## tetragonal niobium tungsten molybdenum silicide (NbWMo2Si8) in I4/mmm, W_{Mo}^0, 24 atoms/cell
r2SCAN-L results
electronic density of states near the Fermi level (within about 0.4 eV): 0.233 states/eV per atom

## rhombohedral Sn2SSe in R3m
rVV10 results
lattice parameter a: 4.106 Å
c: 23.47 Å

## Ba3CaRh2O9 in P-3m1, F substituting for O (next to 1 Rh), 1 in 18
HSE06 results
remark: doubtful: the cell isn't fully relaxed
electronic density of states near the Fermi level (within about 0.4 eV): 0.035 states/eV per atom
degree of spin polarisation around EF: -92.29 %
net spin magnetization integrated over the cell: 7 μ_B
highest spin moment of any atom: 1.050 μ_B

## monoclinic Ga3Al2As3Sb2 in C2, Se_{As} (next to 4 Al), 1-in-9 replacement
r²SCAN results
lattice parameter a: 5.908 Å
cell length b: 29.18 Å
c: 4.166 Å
average bond length at the dopant site (4 nearest neighbors): 2.588 Å
atomic volume change ΔΩ/Ω0: 1.080 %

## MgLa4Cu in P4/mmm, (110) surface, 10.4 Å film
PBEsol results
electronic density of states near the Fermi level (within about 0.2 eV): 1.402 states/eV per atom

## tetragonal Sr2MgS2I2 in I4/mmm
N12 results
Debye temperature ΘD from the average sound velocity: 232.2 K

## hexagonal zirconium gallium carbide (Zr3GaC2) in P63/mmc
SOGGA results
electronic density of states near the Fermi level (within about 0.4 eV): 0.297 states/eV per atom

## orthorhombic cesium potassium lead bromide (CsKPb2Br6) in Amm2
HSE06 results
calculated E_gap: 3.6 eV

## tetragonal Fe4Rh5Cu intermetallic in P4/mmm, (101) surface, 8.8 Å thick film
HISS results
remark: doubtful: it includes the strain energy of another functional's geometry
γ_surf: 2.3 J m-2

## (110) zincblende LiCl surface, 11.5 Å thick film
HSE06 results
calculated smallest valence-to-conduction band gap at the same k-point: 7.191 eV
experiment: bulk LiCl (rock salt, Fm-3m): band gap 9.4 eV (mostly low-temperature values)

## tetragonal calcium zinc indium nitride (CaZn3In4N4) in I4mm
AM05 results
remark: doubtful
electronic density of states near the Fermi level (within about 0.4 eV): 0.415 states/eV per atom

## Fr2BeSe2 in Ibam, Cu substituting for Be, 1 in 6
r2SCAN+D3(BJ) results
calculated largest energy gap near the Fermi level: 1.810 eV
calculated E_LUMO − E_HOMO: 0.366 eV

## Ba2TlNbO6 in R-3, Na substituting for Ba, 1 in 8
HSE06 results
calculated largest energy gap near the Fermi level: 3.260 eV
calculated E_LUMO − E_HOMO: 0.000 eV
net spin magnetization integrated over the cell: 1 μ_B
highest spin moment of any atom: 0.084 μ_B

## tetragonal terbium nickel antimonide (TbNiSb2) in P4/nmm, (100) surface, 4.3 Å thick film
PBEsol results
γ_surf: 1.0 J m-2

## In2GaP3 in Cm, neutral In vacancy (site 3 of 4), 36-atom cell, from the pure elements
MACE-MPA-0 (machine-learned potential) results
E_f: 2.5 eV

## Ru2PtAg in R3m
HSE06 results
remark: doubtful: it includes the strain energy of another functional's geometry
E_f: 0.1 eV/atom

## orthorhombic ZrGe2Si3N8 in Imm2, As_{N} (next to 1 Ge and 3 Si), 1-in-16 replacement
DD-r2SCANH results
calculated largest energy gap near the Fermi level: 1.447 eV
calculated E_LUMO − E_HOMO: 1.447 eV

## orthorhombic molybdenum nickel silicide (MoNiSi) in Pnma
HSE06 results
calculated E_gap: 0.0 eV

## hexagonal LaNi2Ag3 intermetallic in P6/mmm, Mn_{Ni}, 1-in-12 replacement
r²SCAN results
electronic density of states near the Fermi level (within about 0.4 eV): 0.528 states/eV per atom
degree of spin polarisation around EF: -6.29 %
net spin magnetization integrated over the cell: 4.481 μ_B
highest spin moment of any atom: 4.145 μ_B

## trigonal rubidium lithium tin chloride (RbLiSnCl6) in P312, (11-20) surface, 9.7 Å thick film
HSE12 results
E_vac − E_CBM: 4.6 eV

## cubic potassium lithium rhodium hydride (K2LiRhH6) in Fm-3m
r²SCAN results
E_f: -0.4 eV/atom

## monoclinic MgIrZn intermetallic in C2/m, Mg_{Zn}^0, 36-atom cell, chemical potentials of the pure elements
HSE06 results
remark: doubtful: it includes the strain energy of another functional's geometry
E_f: 0.4 eV

## monoclinic Sn4S5SeTe2 in Pm, Cl_{S} (site 5 of 5), 1-in-10 replacement
vdW-DF2 results
remark: doubtful: it includes the strain energy of another functional's geometry
substitutional energy: -1.0 eV

## Nb3Mo3PtAl in R3, neutral Pt-on-Nb antisite, 32-atom cell, from the pure elements
HSE06 results
remark: doubtful: it includes the strain energy of another functional's geometry
E_f: -0.5 eV